DFT (PBEsol) run on LaPt4Al3 intermetallic (R-3m), +0.75% biaxial strain in the (11-20) plane (remark: without LO-TO splitting) finished: highest phonon wavenumber at q = 0 (without LO–TO splitting) = 348 cm-1